With rev-vdW-DF2, we obtain for HMe-amd adsorbed on Co(0001) (HMe-amd: N,N'-dimethylacetamidine) a smallest bond length between N of the adsorbate and Co of the surface of 2.01 Å, a smallest bond length between C of the adsorbate and Co of the surface of 2.02 Å, a maximum C–N bond distance in the adsorbate of 1.48 Å and a r(C–C) within the adsorbate of 1.51 Å.